- zirconium copper silicide ZrCuSi2 (space group P4/nmm, tetragonal): BLYP N(E) within ~0.2 eV of E_F 0.425 states/eV per atom
- GaAl3P2As2 (space group Cmm2, orthorhombic): r2SCAN meta-GGA highest phonon frequency at q = 0 for the cell used in the calculation 421.9 cm⁻¹